First-principles data

Compound	Symmetry	System	Theory	E_surf [J m⁻²]
tetragonal MgAu	I41/amd	(116) slab	r²SCAN	0.99